[PET-OMAD-S+D3(BJ) (machine-learned potential)] In4GeBi2Te in I-42m: elastic stiffness coefficient c44 = 16.22 GPa, Poisson's ratio (Hill) = 0.354, polycrystalline P-wave velocity = 2.967 km s⁻¹, S-wave velocity of the polycrystalline material = 1.410 km s⁻¹, Debye temperature Θ_D from the average sound velocity = 146.2 K
[DFT (r2SCAN)] CrLaCl2F4 in I4/mmm, antiferromagnetic order between adjacent (001) planes: average volume per atom = 22.9 Å³/atom
[r2SCAN+rVV10] PtCo3Se4S4 in C2/m: ⟨d⟩ from the Pt site to its 6 NNs = 2.411 angstrom
[DFT (r2SCAN)] ordered Sn0.5Si6.5Pb in P-42m, at the lattice parameters of SnGe2Si13: bulk modulus K = 109 GPa
[DFT-PBEsol] Mn2CoFe3 in C2/m (remark: doubtful): net magnetic moment μ = 0.17 μ_B/atom
[hybrid DFT (HSE06)] InCd2AuS4 in I-42m: calculated minimum vertical band gap = 1.149 eV
[DFT (r2SCAN)] FeW4 in I4/m: calculated band gap = 0.00 eV
[r2SCAN+D3(BJ)] Re2Mo2S7Se in P3m1, at p = 1 GPa: average volume per atom = 17.8 Å³/atom
[hybrid DFT (HSE06)] InMoMg2O6 in R3, -1% isotropic strain within the (0001) plane: average volume per atom = 10.9 Å³/atom
[DFT (r2SCAN)] Ti2CuAl2 in I4mm, +1% biaxial strain in the (001) plane: cell length a = 2.876 angstrom, lattice constant c = 18.28 angstrom, crystallographic density D_x = 4.684 g/cm3, average nearest-neighbor distance = 2.676 angstrom, distance from aluminum to the closest atom in its first coordination shell = 2.524 angstrom, longest Al–neighbour distance in the first coordination sphere = 2.876 angstrom
[PBEsol+SOC] NiPdPt2Co2 in P4mm, -0.75% isotropic strain within the (001) plane: electronic density of states near the Fermi level (within about 0.2 eV) = 1.119 states/eV per atom, largest on-site spin moment = 1.862 μ_B, maximum absolute m_orb over all atomic sites = 0.091 μ_B
[mBEEF] Na2AlH5 in P4/mmm: CBM effective mass = 0.45 m0